At the B2GP-PLYP-D3(BJ)//ωB97X-D3(BJ) level, the reaction IrOF3(g) + e⁻ → IrF3(g) + O⁻(g) (remark: not checked against measurements) shows a minimum energy thermochemically required for the reaction at 0 K of 2.99 eV. At the harmonic transition-state theory on RPBE//rev-vdW-DF2 level, MoON* → MoO* + N* on the Mo/N-terminated β-Mo2N(001) surface shows a log10 of the forward rate constant in s⁻¹ at 200 °C of 1.1, a log10 of the forward rate constant in s⁻¹ at 300 °C of 3.2, a log10 of the forward rate constant in s⁻¹ at 400 °C of 4.7 and a log10 of the site-normalized backward rate constant in s⁻¹ at unit coverages, 300 °C of 5.8. At the DFT (PBEsol) level, B_i migration in bixbyite In2O3 in Ia-3, No. 206 (path: the lowest for long-range travel, charge +3) (remark: not checked against measurements) shows an Em of 1.70 eV. At the TASK level, V_O with added N near the a-SiO2/a-InGaZnO4 interface (1.6 Å into the a-SiO2 from interface 1) (remark: one site in one model; shallow levels aren't counted) shows a thermodynamically stable charge state with EF at the valence band maximum of amorphous InGaZnO4 of 0.00 e and a stable charge q with the Fermi energy at the amorphous InGaZnO4 conduction-band edge of -1 e. At the DD-r²SCAN level, the Sb_N defect in wurtzite GaN (total magnetization (μB): 1 for q = +3, 2 for q = +2) (remark: the spin is unsure; one vibration describes it poorly; such values missed their lab check) shows a SHR in charge state +3, from the geometry of charge state +2 of 19, an effective phonon frequency ħΩ for charge state +3 in the +3/+2 configuration coordinate diagram of 27 meV, a SHR in charge state +2, from the geometry of charge state +3 of 65, an effective phonon frequency ħΩ for charge state +2 in the +3/+2 configuration coordinate diagram of 30 meV and an emission FWHM at 0 K for electron capture in charge state +3 of 0.42 eV. According to transition-state theory with Eckart tunneling on r²SCAN-D4//ωB97X-D3(BJ), the gas-phase formation of RhH(acac)(OH)(CO) from Rh(acac)(CO) and H2O via oxidative addition (acac: acetylacetonate) (remark: the same calculation in ωB97M-V missed its lab check on rates; may be far slower at low pressure) has a log10 k at 100 °C (high-pressure limit, k in cm³ molecule⁻¹ s⁻¹) of -11.4, a log10 k at 200 °C (high-pressure limit, k in cm³ molecule⁻¹ s⁻¹) of -11.9, a log10 k at 300 °C (high-pressure limit, k in cm³ molecule⁻¹ s⁻¹) of -12.2 and a log10 k at 400 °C (high-pressure limit, k in cm³ molecule⁻¹ s⁻¹) of -12.3. At the ωB97M-V//PBE0-D3(BJ) level, the gas-phase reaction CrCp2 + NH3 → CrCp(NH2) + CpH (remark: not checked against measurements; unsure, as CCSD(T) disagrees; a ground state's spin is unsure; the products need a change of spin; the barrier from the reactants' complex may be much higher) shows a ΔH‡ (298 K), one step, relative to separated reactants of 180.1 kJ/mol, a ΔG^‡ at 298 K, 1 bar for one step, referenced to isolated reactants of 227 kJ/mol, a ΔG^‡ at 500 K, 1 bar for one step, referenced to isolated reactants of 258 kJ/mol and a ΔG^‡ at 700 K, 1 bar for one step, referenced to isolated reactants of 288 kJ/mol. At the r²SCAN on HSE06 geometries level, the O_N-V_Al complex in wurtzite AlN in P63mc, No. 186 (charge state 0, S = 1, approximately Cs symmetry) shows a total net spin on aluminum atoms of 0.00 electrons, a total net spin on nitrogen atoms of 2.00 electrons and a total net spin on oxygen atoms of 0.00 electrons. At the transition-state theory on optB88-vdW//r²SCAN+rVV10 level, the reaction HfCp2Me2 → Hf(C5H5)2Me* + Me* (with further changes of bonds; HfCp2Me2 = bis(cyclopentadienyl)dimethylhafnium) on bare C54-phase TiSi2(001) (surface cell area 1.57 nm², p = 10 Pa) (remark: r2SCAN+rVV10 missed its lab check on sticking probabilities; a lower path may exist; a lower, reacted state exists; the slab has a lower form; with estimated vibrations) shows a log k (base 10, k in s⁻¹) for the surface reaction from the adsorbed state at 250 °C of 4.5. At the rev-vdW-DF2//r²SCAN+rVV10 level, the reaction Ru(EtCp)(dmpd) → Ru(dmpd)* + EtCp* (Ru(EtCp)(dmpd) = (2,4-dimethylpentadienyl)(ethylcyclopentadienyl)ruthenium) at a full inhibitor layer of butanethiol (bound by BuSH → C4H9S* + ½ H2; 5.6 per nm²), less one molecule per cell, on clean (100)-oriented TiN surface (1.78 nm² surface unit cell) (remark: not checked against measurements; from a constrained structure, not a true saddle; the reference layer relaxed to a lower form) shows a TS energy relative to separated reactants of 6.20 eV and a shift of the transition-state energy by the inhibitor, inhibited less uninhibited surface, each at its best site of 5.58 eV. At the r²SCAN+rVV10 level, w-Al0.67Sc0.33N:Ga with Ga at 8.33% of cation sites ((0001) thin film under -3% biaxial strain, one quasirandom Al28Sc16Ga4N48 supercell) shows an average Born dynamical charge of N transverse to the c axis of -2.77 e and a mean c-axis Born effective charge of N of -2.87 e. At the PBE0-D3(BJ)//ωB97X-D3(BJ) level, the gas-phase dissociative ionization e⁻ + NbMe → Nb⁺ + CH3 + 2 e⁻ (remark: not checked against measurements; an atom's spin-orbit lowering may be too small) shows a minimum energy thermochemically required for the reaction at 0 K of 9.35 eV. At the r2SCAN meta-GGA level, an In atom (bonded to 6 O; 3.40 Å from the defect) at an O vacancy holding one H (charge -1; as H on metal; the missing O was bonded to 1 In and 2 Ga; nearest metals Zn at 1.7 Å, In at 1.8 Å, In at 2.3 Å, In at 2.4 Å and Ga at 3.5 Å) in amorphous multicomponent oxide with In, Ga and Zn cations in a mole ratio of 4:1:1 (remark: such values missed their lab check, which had only other elements; a learned potential made the glass; metals trap two of the electrons, and in HSE06 such forms are almost never as stable as charge +1; the sign means little, as η is near 1) shows an indium-115 quadrupolar coupling C_Q of 116 MHz and an asymmetry ηQ of the quadrupole coupling tensor of 0.99. At the r²SCAN+rVV10 level, the perovskite compound BaTiO3 (P4mm phase, (001) film, biaxial strain of -2%, a ≤ b in pseudocubic notation) (remark: not checked against measurements) shows a polar displacement parallel to a averaged over titanium sites of 0.000 angstrom, an avg. Ti polar shift ∥ b of 0.000 angstrom and a mean polar off-centring of titanium along the c axis of 0.195 angstrom. According to r²SCAN+rVV10, tetragonal (P42/nmc) HfO2 with La on 6.25% of the cation sites, Y on 6.25% of the cation sites and compensating vacancies on 3.12% of the O sites (stress-free, one quasi-random Hf28La2Y2O62 cell) (remark: the tetragonal cell is distorted, and is tetragonal only on average) has a V/N_cation of 33.78 Å3. At the PBEsol ΔSCF on r²SCAN+rVV10 geometries level, a C atom (bonded to 3 H and 2 Al) of intact adsorbed Al2Me6 on α-cristobalite SiO2(101) with 4.9 single silanols per nm² (coverage 0.61 per nm²) (remark: not checked against measurements; partly dissociated, with a bond stretched by over 18%) shows a core-level C 1s binding-energy shift (relative to C bonded to 3 H and 2 Al in gaseous Al2Me6) of -0.81 eV.